Calculations on (La, F)-codoped HfO$_{2}$ in the antipolar Pbca structure (12.5% cation and 6.25% anion substitution, respectively) (stress-free, one quasi-random Hf28La4O60F4 cell) with PBEsol (remark: not checked against measurements) yield a shortest edge length of the pseudo-cubic unit cell of 5.090 Å, an intermediate pseudo-cubic cell parameter of 5.149 Å and a longest cell edge in the pseudocubic setting of 5.278 Å.

With rev-vdW-DF2, we obtain for the reaction MoH((CH3)3CN)2Cl* + H* → Mo((CH3)3CN)2Cl* + H2* on Mo(110) (remark: this method missed its lab check; a ligand is bound by another atom than usual; probably too high; only an estimate, as no saddle converged; further bonds break past the saddle) an activation energy relative to the separately adsorbed reactants of 1.52 eV.